First-principles data

| Crystal | System | Method | Remark | Result |
|---|---|---|---|---|
| parallel MgBr2 on HfSe2 bilayer at the 50% point between AbC AbC and AbC BcA stacking | stacking written from the bottom layer up, anion sites capitalized, lattice mismatch fully accommodated by strain | optB86b-vdW | not checked against measurements; sensitive to the choice of valence shells | energy difference ΔE from the AbC AbC configuration 17.19 meV per unit cell; spacing of the atomic planes bounding the van der Waals gap 3.316 Å |
| vertically stacked bilayer of ZrSSe over SnS2 (ZrSSe ordered Se-Zr-S from below) at the midway point between AbC AbC and AbC BcA stacking | stacking written from the bottom layer up, anion sites capitalized, lattice mismatch fully accommodated by strain | r2SCAN+rVV10 | not checked against measurements | energy difference ΔE from the AbC AbC configuration 22.03 meV per unit cell; spacing of the atomic planes bounding the van der Waals gap 3.209 Å; ΔV (top vacuum − bottom vacuum) 44.8 mV |
| a bilayer of ZrSSe (Se-Zr-S from the bottom) on SnSe2 in AbC BcA stacking | sites lettered from the bottom, anions in capitals, strained to a common lattice | optB86b-vdW | not checked against measurements; sensitive to the choice of valence shells | energy difference ΔE from the AbC AbC configuration 19.99 meV per unit cell; spacing of the atomic planes bounding the van der Waals gap 3.090 Å |
| a bilayer of HfSSe (S-Hf-Se from the bottom) on HfSe2 in AbC CaB stacking | sites lettered from the bottom, anions in capitals, strained to a common lattice | rev-vdW-DF2 | not checked against measurements; sensitive to the choice of valence shells | energy difference ΔE from the AbC AbC configuration 79.73 meV per unit cell; spacing of the atomic planes bounding the van der Waals gap 3.563 Å |